ZrReSi (P4122), (111) surface
functional: r2SCAN
surface energy: 2.1 J/m2